Within rev-vdW-DF2, the reaction CH3O* → CH3* + O* on Hf/N-terminated HfN(100) is found to have a TS C···O distance (bond cleavage) of 1.96 Å, a magnitude of the TS imaginary frequency with the slab atoms held fixed of 588 cm-1, a transition-state net Bader charge of the adsorbate of -1.06 e and a zero-point energy correction to the forward activation energy of -0.12 eV.

the reaction HCHO* → CH2* + O* on Mo(110) precovered with 3.6 PF3 per nm² (1.12 nm² cell) was studied in rev-vdW-DF2, where its TS C···O distance (bond cleavage) equals 1.92 Å, its magnitude of the TS imaginary frequency with the slab atoms held fixed equals 476 cm-1, its transition-state net Bader charge of the adsorbate equals -1.19 e and its zero-point energy correction to the forward activation energy equals -0.07 eV.

the reaction dmap* → CH3CHCH2N(CH3)CH3* + O* on Ni/Si-terminated NiSi(010) (axes b < a < c) (dmap: 1-dimethylamino-2-propoxide) was studied in rev-vdW-DF2, where its TS C···O distance (bond cleavage) equals 2.14 Å, its magnitude of the TS imaginary frequency with the slab atoms held fixed equals 250 cm-1, its transition-state net Bader charge of the adsorbate equals -1.30 e and its zero-point energy correction to the forward activation energy equals -0.14 eV.

Within rev-vdW-DF2, COOH* → CO* + OH* on HfSi(210) (Si-term., b < c < a) is found to have a TS C···O distance (bond cleavage) of 1.66 Å, a magnitude of the TS imaginary frequency with the slab atoms held fixed of 295 cm-1, a transition-state net Bader charge of the adsorbate of -1.04 e and a zero-point energy correction to the forward activation energy of -0.06 eV.